Calculated properties

1. ZrTi2Se6 (space group No. 164): HSE12s (remark: doubtful) calculated bandgap 0.37 eV